Calculated properties

When a Cl(O) center in monoclinic zirconium oxide (charge -1, on the O site with 3 Zr at 2.05 to 2.16 Å, atom: Cl with 4 Zr at 2.44 to 3.18 Å and 9 O at 2.64 to 3.10 Å, part of the defect) is calculated with PBEsol ΔSCF on r2SCAN geometries (remark: such values missed their lab check, which had only other elements; less sure, as charge may have moved towards the hole), the core-level Cl 2p binding-energy shift (relative to Cl on O's site at charge +1) is -0.47 eV.